First-principles data

formula & space group & case & method & exfoliation energy in HSE06+MBD [meV/Å²] \\
\hline
SiPSe & C2 & scheme: MBD, parts: layers & HSE06+MBD (on r2SCAN+rVV10's structures) & 10.9 \\